rhombohedral LaOH in No. 166, point defect Li_i[0], 24-atom supercell, elemental reference states by DFT (PBEsol) -> E_form 0.70 eV
tetragonal Ga5Ti2 in No. 127, point defect Ti_Ga[0] (site 1 of 2), 42-atom supercell, Ga-rich conditions by PET-OMat-S (machine-learned potential) -> E_form 2.45 eV
La5GaAl2 in I4/mcm, neutral Ga vacancy, 32-atom cell, from the pure elements by PET-OMat-S (machine-learned potential) -> E_form 1.88 eV
rhombohedral PtCo3Sc2 in No. 166, point defect Pt_Co[0], 24-atom supercell, elemental reference states by MACE-MPA-0 (machine-learned potential) -> E_form -1.00 eV
triclinic Hf6C3N2O in No. 2, point defect V_Hf[0] (next to 3 C and 3 N), 36-atom supercell, elemental reference states by HSE06 hybrid DFT (remark: doubtful: it includes the strain energy of another functional's geometry) -> E_form 4.56 eV
tetragonal CuTa4Te4Se4 in No. 119, point defect Cu_i[0], 26-atom supercell, elemental reference states by r2SCAN meta-GGA -> E_form 0.25 eV
hexagonal GaCu6Au in No. 187, point defect V_Cu[0] (site 2 of 2), 24-atom supercell, elemental reference states by r2SCAN meta-GGA -> E_form 0.83 eV
cubic In2Ag in No. 225, point defect V_Ag[0], 24-atom supercell, Ag-rich conditions by BLYP (remark: doubtful: it includes the strain energy of another functional's geometry) -> E_form -0.39 eV
monoclinic In5As4Sb in No. 8, point defect V_In[0] (next to 4 As), 30-atom supercell, elemental reference states by OFR2 (remark: doubtful: it includes the strain energy of another functional's geometry) -> E_form 3.59 eV
monoclinic Zn5Hg3Te8 in No. 8, point defect V_Te[0] (site 3 of 6), 32-atom supercell, elemental reference states by PET-OMat-S+D3(BJ) (machine-learned potential) -> E_form 3.04 eV
TiTaNb2Co8 in P-4m2, neutral Nb vacancy, 24-atom cell, from the pure elements by BEEF-vdW (remark: doubtful: it includes the strain energy of another functional's geometry) -> E_form 2.76 eV
monoclinic Zn3ScMg in No. 11, point defect V_Zn[0] (9-fold site), 40-atom supercell, elemental reference states by HSE06 hybrid DFT (remark: doubtful: it includes the strain energy of another functional's geometry) -> E_form 1.10 eV
monoclinic Cu6AgNi in No. 6, point defect B_i[0], 32-atom supercell, elemental reference states by PET-OMat-S (machine-learned potential) -> E_form 0.77 eV
hexagonal Cu5Au in No. 189, point defect V_Cu[0] (next to 2 Au and 10 Cu), 36-atom supercell, Cu-rich conditions by AM05 (remark: doubtful: it includes the strain energy of another functional's geometry) -> E_form 1.07 eV
CdZnSeTe in R3m, neutral Zn-on-Te antisite, 28-atom cell, from the pure elements by r2SCAN meta-GGA -> E_form 2.36 eV
triclinic Cu2Au10Ca in No. 2, point defect V_Au[0] (12-fold site), 26-atom supercell, elemental reference states by r²SCAN+D4 -> E_form 0.93 eV
tetragonal PdPt3Zr2Si4 in No. 115, point defect Zr_i[0], 40-atom supercell, elemental reference states by PET-OMat-S (machine-learned potential) -> E_form 3.79 eV
Hf2WSi3C6 in P3m1, neutral C vacancy (site 3 of 6), 36-atom cell, from the pure elements by HSE06 hybrid DFT (remark: doubtful: it includes the strain energy of another functional's geometry) -> E_form 1.86 eV
monoclinic Zn4HgSe2Te3 in No. 8, point defect H_i[0], 30-atom supercell, elemental reference states by DFT (PBEsol) -> E_form 1.26 eV
Mg3Zn8Sn in P3m1, neutral Zn-on-Mg antisite (next to 3 Mg, 1 Sn and 12 Zn), 36-atom cell, from the pure elements by HSE06 hybrid DFT (remark: doubtful: it includes the strain energy of another functional's geometry) -> E_form 0.53 eV
tetragonal Ni2CaSiAs in No. 107, point defect As_Ni[0], 25-atom supercell, elemental reference states by PET-OMat-S (machine-learned potential) -> E_form 1.94 eV
rhombohedral CrTi3CN3 in No. 160, point defect V_N[0] (site 2 of 3), 32-atom supercell, elemental reference states by r2SCAN meta-GGA (remark: doubtful: it includes the strain energy of another functional's geometry) -> E_form 2.51 eV
monoclinic V2BeO6 in No. 5, point defect Vac_O[0] (site 1 of 3), 36-atom supercell, elemental reference states by DFT (PBEsol) -> E_form 3.81 eV
Sn4S3SeTe4 in P3m1, neutral Sn vacancy (site 1 of 4), 36-atom cell, from the pure elements by DFT-LDA (remark: doubtful: it includes the strain energy of another functional's geometry) -> E_form 1.28 eV